{"compound": "CsAgZrSe3", "space_group": "Cmcm", "method": "r2SCAN+rVV10", "remark": "without LO-TO splitting", "highest zone-center phonon frequency [cm-1]": 218}
{"compound": "ZrIrH6", "space_group": "F-43m", "method": "r²SCAN", "remark": "the magnetic order is undecided", "net magnetic moment [μB/atom]": 0.02}